With HSE06, we obtain for tetragonal Hf2ZrRh [P4/mmm, no. 123] (under uniaxial strain of -1.6% in the [110] direction) (remark: without LO-TO splitting) a highest zone-center phonon frequency of 184 cm-1.